* Al3 As4 B2 Sb1 in Cm: PBEsol volume 20.2 Å³ per atom
* ordered InTe0.5S0.5 in Ima2: PBEsol volume 27.7 Å³ per atom